Computed values

compound & symmetry & case & method & minimum O-Mo distance [angstrom] \\
\hline
cubic Mo & Im$\bar{3}$m & interstitial O paired with Al substituting for Mo, cell with 108 lattice sites, defect–defect distance 2.57 Å, 2 bridging host atoms, O 5-fold coordinated to Mo & r2SCAN meta-GGA & 1.94 \\